Simulation summary

Compound	Symmetry	Case	Theory	Drude plasma energy ħω_p [eV]
Sc2SiSe	Cmcm	-	r2SCAN, from the optical spectrum	3.00
IrRh2	I41/amd	-	r2SCAN, from the optical spectrum	8.56
Zr6Sc21N26	R-3m	-	r2SCAN, from the optical spectrum	3.77
Ba5Bi6O18	C2/m	-	r2SCAN, from the optical spectrum	3.23
In14LaAs	P4/mmm	-	r2SCAN+rVV10, from the optical spectrum	6.93
LiWN2	P63/mmc	-	r2SCAN, from the optical spectrum	4.27
Ca6Ta7N14	P-1	-	r2SCAN, from the optical spectrum	2.94
Sr4Ta3VO12	C2/m	-	r2SCAN, from the optical spectrum	1.89
Ba2SrC6F5	P3m1	-	r2SCAN, from the optical spectrum	3.02
W2KN4	Pmm2	-	r2SCAN, from the optical spectrum	1.51
CuLi3S8	C2/m	-	r2SCAN, from the optical spectrum	2.84
SnYS2	R-3m	-	r2SCAN+rVV10, from the optical spectrum	3.39
Re3Cu2O9	P6/mmm	-	r2SCAN, from the optical spectrum	3.13
BaAgO2	P4/mmm	-	r2SCAN, from the optical spectrum	4.26
half-Heusler PtMgSb	-	-	r2SCAN, from the optical spectrum	6.26
Zr2MgN3	Immm	-	r2SCAN, from the optical spectrum	5.07
HfK2Te2Cl	P-3m1	-	r2SCAN+rVV10, from the optical spectrum	2.69
Ba3RbO2	Pmmn	-	r2SCAN, from the optical spectrum	2.18
KTe2	I4/mmm	-	r2SCAN, from the optical spectrum	6.86
LaSi2	P6/mmm	-	r2SCAN, from the optical spectrum	6.14
La2OTe4	Amm2	-	r2SCAN, from the optical spectrum	5.88
In3Se4	P-3m1	-	r2SCAN+rVV10, from the optical spectrum	2.15
Pt3Te22	Cm	wavelength: 633, thickness: 10	r2SCAN, from the optical spectrum	6.84
CuAl5	Cmcm	-	r2SCAN, from the optical spectrum	7.99